Calculated properties

We ran one-shot HSE06 on r2SCAN+rVV10 orbitals and geometries on a freestanding Hf0.5Zr0.5O2 membrane with (010) faces and 6 cation layers, derived from the antipolar orthorhombic Pbca polymorph (orientation given in the axes of a 10.0 × 5.2 × 5.1 Å cell, Hf planes alternating with Zr planes, both faces clean) (remark: not checked against measurements; the k-mesh can miss a band edge) and found that its electron affinity (from the bulk band edge, face with the higher vacuum level) is 4.16 eV and its electron affinity (from the bulk band edge, face with the lower vacuum level) is 3.26 eV.

When a free-standing (110) film of 2 cation layers cut from α-PbO2-type (Pbcn) TiO2 (indexed on a 4.5 × 5.5 × 4.9 Å cell, bare) is calculated with HSE06 on r2SCAN+rVV10 geometries (remark: not checked against measurements; the k-mesh can miss a band edge), the electron affinity (from the bulk band edge, mean of both faces) is 3.73 eV.

When a freestanding (011)-oriented HfO2 thin film 8 cation layers thick, cut from the ferroelectric orthorhombic Pca2_1 phase ([001] polar axis, 1 N per 37 Å² cell replacing O on the positive side, each paired with one H⁺ added to the negative side) is calculated with HSE06 on r2SCAN+rVV10 geometries (remark: not checked against measurements; sensitive to the arrangement of H; the k-mesh can miss a band edge), the electron affinity (from the bulk band edge, polarization's positive face) is 0.99 eV and the electron affinity (from the bulk band edge, polarization's negative face) is 0.65 eV.

When a slab model of the monoclinic ZrO2 (011) surface (P21/c, free-standing, 8 cation layers) (adsorbate density 1 HF/38 Å² on each face) is calculated with r2SCAN+rVV10 (remark: not checked against measurements; sensitive to the arrangement of H; the k-mesh can miss a band edge), the electron affinity (from the bulk band edge, mean of both faces) is 3.43 eV.

We ran r2SCAN+rVV10 on a free-standing (110) film of 4 cation layers cut from rutile (P42/mnm) SnO2 (2×1 cell, with 2 × (O replaced by NH) on each face per 43 Å² cell) (remark: not checked against measurements; sensitive to the arrangement of H; the k-mesh can miss a band edge) and found that its electron affinity (from the bulk band edge, mean of both faces) is 4.87 eV.

When an unsupported ultrathin film of rutile-phase GeO2 (P42/mnm) consisting of 4 cation planes parallel to (100) (pristine surface) is calculated with one-shot HSE06 on r2SCAN+rVV10 orbitals and geometries (remark: not checked against measurements; the k-mesh can miss a band edge), the electron affinity (from the bulk band edge, mean of both faces) is 5.80 eV.

We ran r2SCAN+rVV10 on a free-standing (0001) film of 8 cation layers cut from layered hexagonal (P63/mmc) ZnO (3.4 x 3.4 x 4.4 Å reference cell for hkl, uncovered surfaces) (remark: not checked against measurements; the k-mesh can miss a band edge) and found that its electron affinity (from the bulk band edge, mean of both faces) is 4.28 eV.

When a free-standing (11-20) film of 6 cation layers cut from α (corundum, R-3c) Al2O3 (indexed on a 4.8 × 4.8 × 13.0 Å cell, with 2 × (O replaced by NH) on each face per 36 Å² cell) is calculated with one-shot HSE06 on r2SCAN+rVV10 orbitals and geometries (remark: not checked against measurements; sensitive to the arrangement of H; the k-mesh can miss a band edge), the electron affinity (from the bulk band edge, mean of both faces) is -0.68 eV.